First-principles data

Compound & Space group & System & Functional & Formation energy [eV] \\
\hline
Fe2Si & P-3m1 & neutral Fe vacancy, Fe-rich & r2SCAN & 0.9 \\
ScMoO₄ & C2/m & neutral missing O atom (VO), in the oxygen-rich limit & r2SCAN & 4.6 \\
BaCoTeO₆ & P312 & neutral missing O atom (VO), in the oxygen-rich limit & r2SCAN+U & 1.4 \\
CaSb₂Te₄ & R3̄m & neutral missing Sb atom (VSb), in the antimony-rich limit & r2SCAN+rVV10 & 1.5 \\
Ca₂MgO₃ & P3̄m1 & neutral missing O atom (VO), in the oxygen-rich limit & r2SCAN & 7.1 \\
TbCoC & P4₂/mmc & neutral missing C atom (VC), in the carbon-rich limit & r2SCAN & 1.8 \\
Hg4CdTeSe4 & I-4m2 & neutral Te vacancy, Te-rich & r2SCAN+rVV10 & 1.1 \\
cubic potassium hexafluoromanganate(IV) & - & neutral missing Mn atom (VMn), in the manganese-rich limit & r2SCAN+U & 14.9 \\
dititanium nitride (Ti₂N) & P4/mmm & neutral missing N atom (VN), in the nitrogen-rich limit & r2SCAN & 4.0 \\
Ti₃SnO₈ & Cmmm & neutral missing O atom (VO), in the oxygen-rich limit & r2SCAN & 4.0 \\
chalcopyrite copper gallium telluride & - & neutral missing Cu atom (VCu), in the copper-rich limit & PBEsol & 0.1 \\
Sc5Ge3N & P63/mcm & neutral N vacancy, N-rich & r2SCAN & 3.0 \\
Cs₂GeI₄ & I4/mmm & neutral missing Ge atom (VGe), in the germanium-rich limit & r2SCAN+rVV10 & 0.6 \\
Sc₅Hf₃N₈ & R3̄m & neutral missing N atom (VN), in the nitrogen-rich limit & r2SCAN & 4.5 \\
NaCl-type mercury telluride & - & neutral missing Hg atom (VHg), in the mercury-rich limit & r2SCAN+rVV10 & 1.1 \\
kyawthuite (bismuth antimonate) & - & neutral missing O atom (VO), in the oxygen-rich limit & r2SCAN & 3.6 \\
ZrAsSe & P4/nmm & neutral missing Se atom (VSe), in the selenium-rich limit & r2SCAN+rVV10 & 3.2 \\
scandium tellurate (Sc₂TeO₆) & P321 & neutral missing O atom (VO), in the oxygen-rich limit & r2SCAN & 3.5 \\
Ca₂FeRuB₂ & P4̄m2 & neutral missing Fe atom (VFe), in the iron-rich limit & r2SCAN+rVV10 & 2.0 \\
Zr₂GaN & P6₃/mmc & neutral missing N atom (VN), in the nitrogen-rich limit & r2SCAN & 4.8 \\
Zn4In2O7 & P63/mmc & neutral O vacancy, O-rich & r2SCAN & 1.2 \\
silver bismuth tetraiodide (AgBiI₄) & Imma & neutral missing Bi atom (VBi), in the bismuth-rich limit & r2SCAN & 1.7 \\
BiMgO₃ & R3 & neutral missing Mg atom (VMg), in the magnesium-rich limit & r2SCAN & 7.4 \\
La₃B₂N₄ & Immm & neutral missing N atom (VN), in the nitrogen-rich limit & r2SCAN & 3.2 \\
Bi6TeO12 & R-3 & neutral O vacancy, O-rich & r2SCAN+rVV10 & 2.5 \\
La₄B₆O₁₅ & C2/c & neutral missing O atom (VO), in the oxygen-rich limit & r2SCAN & 6.3 \\
Tb₂MgPt₂ & P4/mbm & neutral missing Tb atom (VTb), in the terbium-rich limit & r2SCAN & 3.4 \\
Ag3Sn2Si3P6 & I-43m & neutral Ag vacancy, Ag-rich & r2SCAN & 0.3 \\
Hg₃InI₄ & Cmcm & neutral missing I atom (VI), in the iodine-rich limit & r2SCAN+rVV10 & 1.4 \\
Ruddlesden-Popper Sr2TiO4 & I4/mmm & neutral Ti vacancy, Ti-rich & r2SCAN & 14.3 \\
ScHf₃N₂ & P6₃/mmc & neutral missing N atom (VN), in the nitrogen-rich limit & r2SCAN & 3.7 \\
ZnSiAsP & Cc & neutral Zn vacancy, Zn-rich & r2SCAN & 3.0 \\